We ran r2SCAN on a sheet of As2Se3 and found that its E_vac − E_CBM is 3.71 eV.

We ran PET-OMat-S (machine-learned potential) on a neutral Ni-on-Co antisite in CoNiSi4 (P4/mmm, tetragonal) (24-atom host supercell, chemical potentials taken from the elemental phases) and found that its defect formation energy is 0.36 eV.

When a neutral Te monovacancy (6-fold site) in a sheet of lanthanum tritelluride (32-atom supercell) is calculated with PBE (remark: doubtful), the electronic density of states near the Fermi level (within about 0.4 eV) is 0.246 states/eV per atom.

We ran r2SCAN+rVV10 on KP2 (Fd-3m, cubic) and found that its calculated bandgap is 0.00 eV.

We ran PBEsol on the (11-20) surface of CSi3 (R3m) (8.2 Å film) and found that its work function is 4.69 eV.

We ran MACE-MPA-0 (machine-learned potential) on the (111) surface of LuGa3 (Pm-3m) (4.9 Å film) and found that its surface energy is 0.88 J/m^2.

When the (11-20) AuPdSn2 surface (P-3m1, trigonal) (6.3 Å thick film) is calculated with PBEsol, the electronic density of states near the Fermi level (within about 0.2 eV) is 0.460 states/eV per atom.

We ran PBE on the (1 0 0) MoNi3 surface (Pmmn, orthorhombic) (6.4 Å thick film) and found that its electronic density of states near the Fermi level (within about 0.2 eV) is 1.056 states/eV per atom.

When the (001) surface of rock-salt HfN (Fm-3m) (11.3 Å film) is calculated with revPBE (remark: doubtful: it includes the strain energy of another functional's geometry), the surface energy is 1.36 J/m^2.

We ran r2SCAN+D3(BJ) on a 2D sheet of SnSSe (C2/m, monoclinic) (3-layer-thick film) and found that its cleavage energy Ecl is 0.30 J/m^2.

We ran r2SCAN on SnGe2N4 (I-42d, tetragonal) and found that its aggregate shear-wave velocity VS is 3.626 km/s and its Debye temperature (elastic) is 520.0 K.

We ran PBE on Bi on the vanadium site in Hf2TiVN4 (P2/m, monoclinic) (substituted fraction x = 1/4) (remark: doubtful) and found that its electronic density of states near the Fermi level (within about 0.4 eV) is 0.376 states/eV per atom, its M_tot per cell is 1.501 μB and its largest local spin magnetic moment μ_spin is 1.525 μB.

When a 2D sheet of W2S3Se (Cm, monoclinic) (2-layer-thick film) is calculated with LDA (remark: doubtful), the ionization potential is 5.04 eV.

When a neutral Zr monovacancy (site 3 of 4) in HfZr7N8 (C2/m, monoclinic) (32-atom host supercell, chemical potentials taken from the elemental phases) is calculated with r2SCAN (remark: doubtful), the defect formation energy is 2.32 eV.

When TiBrCl (P4/nmm, tetragonal) is calculated with PET-OMat-S+D3(BJ) (machine-learned potential), the modulus of rigidity (Hill average) is 36.59 GPa, the polycrystalline Young's modulus (Hill) is 89.78 GPa, the C11 is 103.6 GPa, the C12 is 72.37 GPa, the C13 is -2.21 GPa and the C33 is 151.3 GPa.

We ran revPBE+D3(BJ) on the (100) surface of Ga3PAs2 (Imm2) (3.9 Å film) and found that its E_vac − E_CBM is 3.52 eV.

We ran PW91 on the (1 0 1) cupric oxide surface (P4_2/mmc, tetragonal) (7.7 Å thick film) and found that its surface energy is 0.83 J/m^2.

When the (11-20) surface of TaSiC2 (P63mc) (6.4 Å film) is calculated with PBE, the calculated bandgap is 0.15 eV.

When CdMg3O4 (Pm, monoclinic) is calculated with MACE-MPA-0 (machine-learned potential), the cell volume per atom is 13.2 Å³ per atom.

When the (010) surface of Ga2Al3As2Sb3 (Cm) (4.3 Å film) is calculated with PW91, the ionization potential is 5.09 eV.

We ran r2SCAN on the (1 1 0) Nb2VCN2 surface (I4/mmm, tetragonal) (6.5 Å thick film) and found that its mean nearest-neighbour (NN) spacing is 2.071 angstrom, its slab thickness d between the centres of the outermost atoms is 4.470 angstrom and its shortest interatomic contact is 1.939 angstrom.

When a 2D sheet of Mo3Se2S4 (P1, triclinic) (layer number N = 1) is calculated with PBE+D2, the calculated bandgap is 1.69 eV.

We ran LDA on the (1 0 0) HfSnO4 surface (Cmmm, orthorhombic) (13.5 Å thick film) and found that its ionization potential is 7.78 eV.

We ran PBE on TaHf5CN5 (P3m1, trigonal) and found that its electronic density of states near the Fermi level (within about 0.4 eV) is 0.275 states/eV per atom.